Calculated properties

Calculations on an F atom (in C2F3O2; bonded to C; one of 3 alike) of reacted CF3COOH (split into C2F3O2 (on Hf) and H (on O)) on bare m-HfO2(-111) surface (adsorbed at an areal density of 0.76/nm²) with PBEsol ΔSCF on r2SCAN+rVV10 geometries (remark: its lab check passed, but had no case like this; other products may be lower) yield a BE(F 1s) relative to E_vac of the surface prior to adsorption (single-line experimental calibration) of 693.16 eV.